Calculated properties

crystal; symmetry; system; functional; remark; substitution energy [eV]
Pd4Ti3; #148; substitutional copper impurity at the palladium site (8-fold site), 1/16 substitution; r²SCAN+rVV10; -; 0.86
LiSrBO3; P21/c; Ge substituting for B, 1 in 4; rev-vdW-DF2; doubtful: it includes the strain energy of another functional's geometry; 4.58